Simulation summary

r2SCAN+D3(BJ) gives a 2D sheet of Sb2Te3 (R-3m) (1 layer) a valence band maximum below the vacuum level of 5.02 eV. GGA-PBEsol gives PtCu2 (C2/m) a mean density of states in a window of roughly ±0.2 eV centred on EF of 0.491 states/eV per atom. r2SCAN+SOC gives the (001) surface of PaC2 (I4/mmm) (15.2 Å film) a work function of 4.38 eV. HSE06@PBE gives the (10-10) facet of wurtzite ZnTe (3.8 Å film) a valence band maximum below the vacuum level of 5.95 eV. In the lab, ZnTe (phase not stated) shows an ionisation energy of 5.76 eV (photothreshold). GGA-PBE predicts that a Mo substitutional on Ta in trirutile MgTa2O6 (1 in 8) has a unit-cell edge length a of 4.758 angstrom, a c of 9.269 angstrom, an average bond length at the dopant site (6 nearest neighbors) of 1.991 angstrom and a ΔV_atom/V_atom of -0.498 %. GGA-PBE gives Al6P3SbAs2 (C2) a crystal density of 3.151 g/cm³, a mean NN distance of 2.438 angstrom, a unit-cell edge length a of 12.74 angstrom, a lattice parameter b of 5.691 angstrom, a c of 8.066 angstrom and a β (conventional cell) of 108.5 deg. GGA-PBEsol gives a neutral Sc antisite on the Al site in ordered Sc0.75Al0.25N (Pmmm) (under +0.75% of biaxial strain in the (100) plane ({110} on the underlying cubic axes), 32-atom cell) a mean outward displacement of first-shell atoms from the defect site of 0.058 angstrom and a maximum host-atom displacement of 0.072 angstrom. WC predicts that a 2D sheet of In6Te3SeS2 (remark: doubtful) has a valence band maximum below the vacuum level of 5.44 eV. GGA-PBEsol predicts that the neutral N vacancy (next to 3 Ge) in ordered Ge2.5Si0.5N4 (I-4) (28-atom cell) has a mean outward displacement of first-shell atoms from the defect site of -0.115 angstrom and a maximum host-atom displacement of 0.206 angstrom. GGA-PBEsol predicts that LiMgH3 (R3c) has a theoretical largest eigenvalue gap in the neighborhood of the Fermi level of 3.811 eV and a theoretical energy gap between occupied and unoccupied states of 3.811 eV. GGA-PBEsol gives ordered CrP0.5As0.5 (Pmn2_1) a bulk elastic modulus of 195 GPa. PET-OMat-S (machine-learned potential) gives the (110) facet of BPC2 (P222_1) (11.4 Å film) a surface energy σ of 1.66 J m⁻².